Computed values

Q: What does r2SCAN on r2SCAN+rVV10 geometries give for a freestanding (110)-oriented tetragonal HfO2 (P42/nmc) thin film with a thickness of 6 cation layers (hkl in the 3.6 × 3.6 × 5.2 Å cell setting, 2 H2O/26 Å² adsorbed on each face) (remark: not checked against measurements; it may have no barrier to the lower form; sensitive to the arrangement of H; only metastable)?
A: The absolute vacuum-level difference between the two surfaces is 0.00 eV.

Q: What does HSE06 on r2SCAN+rVV10 geometries give for a polar o-phase (Pca21) ZrO2 (100) film with 6 layers of metal ions and vacuum on both sides (polarization along c, HCl adsorbed on both sides, 1 per side per 26 Å² surface cell) (remark: not checked against measurements; sensitive to the arrangement of H)?
A: The absolute vacuum-level difference between the two surfaces is 0.00 eV and the ionization potential change ΔI compared with the bare slab (bulk valence band top to vacuum level, both faces averaged) is 0.65 eV.